Simulation summary

With MACE-MPA-0+D3(BJ) (machine-learned potential), we obtain for KCaSbI6 (P312) an elastic constant C44 of 5.60 GPa, a νH of 0.337, a longitudinal wave velocity of the polycrystalline aggregate of 2.234 km/s, a polycrystalline shear wave velocity of 1.107 km/s and a ΘD (elastic) of 104.7 K.
With DFT (PBEsol), we obtain for Hf₅N₄(1 0 1) surface (I4/m, tetragonal) (11.5 Å thick film) a near-Fermi-level density of states (DOS, window half-width ≈ 0.2 eV) of 0.459 states/eV per atom.
With mBEEF, we obtain for In2Al8N8SbAs (P-4) a me* of 0.22 m_0.
Calculations on AsCuO₄Tl₂ (P2₁, monoclinic) with CAM-B3LYP yield a theoretical widest band gap in the vicinity of the Fermi level of 6.197 eV and a theoretical HOMO-LUMO energy gap ΔEHL of 6.197 eV.
Calculations on GaIn₂Sb₃(1 1 0) surface (C2/m, monoclinic) (8.6 Å thick film) with HSE06 hybrid DFT (remark: doubtful: it includes the strain energy of another functional's geometry) yield a specific surface energy of 0.4 J m⁻².
Calculations on Fe at the Be position in B3 BeTe (substituted fraction x = 1/16) with EV93 yield a total magnetization of the cell of 3.989 μB and a maximum local spin moment of 3.225 μB.
With AM05, we obtain for CaPdAg (Imma) a theoretical energy band gap of 0.0 eV.
With DFT (PBEsol), we obtain for ILaNiO₆(112̄0) surface (P312, trigonal) (10.4 Å thick film) a specific surface energy of 0.8 J m⁻².
With r2SCAN meta-GGA, we obtain for Lu at the Y position (site 2 of 2) in Cu₅LaY₄ (P4/mmm, tetragonal) (substituted fraction x = 1/16) a unit-cell edge length a of 3.490 angstrom, a cell length c of 17.52 angstrom, a ⟨dNN⟩ (dopant site, 8-fold coordination) of 2.933 angstrom and a relative change in volume per atom of -0.432 %.
With r2SCAN meta-GGA, we obtain for Ni₃V₂(0 0 1) surface (Cmcm, orthorhombic) (8.2 Å thick film) (remark: doubtful: it includes the strain energy of another functional's geometry) a specific surface energy of 2.5 J m⁻².
Calculations on BaCo₂N₂(1 0 1) surface (I4/mcm, tetragonal) (5.0 Å thick film) with DFT (PBEsol) (remark: doubtful) yield a near-Fermi-level density of states (DOS, window half-width ≈ 0.2 eV) of 0.670 states/eV per atom.
With rMS-RPBEl, we obtain for FeO₆Pb₂Ta(1 0 0) surface (I4/m, tetragonal) (11.2 Å thick film) (remark: not the ground state) a magnetic moment per atom of 0.5 μB/atom.
With DFT-LDA, we obtain for Al₅As₂Ga₂P₅ (Cm, monoclinic) (remark: doubtful: it includes the strain energy of another functional's geometry) a heat of formation of -0.5 eV per atom.
Calculations on B₄Mn (Pnnm, orthorhombic) with HISS yield a magnetic moment per atom of 0.2 μB/atom.
With HSE06 hybrid DFT, we obtain for Se at the O position in inverse perovskite GeOSr₃ (Pnma, orthorhombic) (substituted fraction x = 1/8) (remark: doubtful: it includes the strain energy of another functional's geometry) a substitution energy of 2.8 eV.
Calculations on Bi₂Sb₄SeTe₈ (Cm, monoclinic) with r²SCAN+D3(BJ) (remark: doubtful) yield a me* of 0.15 m_0.